Computed values

Formula; Space group; Case; Functional; Result
Ba2Rh3In; Cm; -; r²SCAN; ΔE_f -0.32 eV per atom
L1_2-Pd₃Zr (Zr richness = 0.86); -; -; our DFT code (PBE, five facets); "percentage of exposed {100} facets 14.9 %; proportion of the predominant facets 81.4 %; spread of the work function Φ 285 meV; mean surface stress 2.11 N/m"
LiLaSb; F-43m; (110) surface; r²SCAN; WF 2.26 eV
barium osmium boride BaOs₂B₂; Fddd, No. 70; -; r²SCAN; volume per atom 16.1 Å^3/atom
cesium azide; Pnma, No. 62; -; r2SCAN+rVV10; total magnetic moment per atom 0.00 μB per atom
Ni5GaSb3; P-6m2; -; r²SCAN; total magnetic moment per atom 0.00 μB per atom
strained InSb with ε = −1%; -; -; VASP (mBJ); "radiative recombination constant B 0.218 10⁻¹⁰ cm³/s; log10 of the direct Auger recombination coefficient for electrons -25.55 cm⁶/s; min(E_X, E_L) − E_Γ 0.627 eV"
calcium palladium arsenide Ca₂Pd₈As; P4/mmm, No. 123; -; r²SCAN; ΔE_f -0.55 eV per atom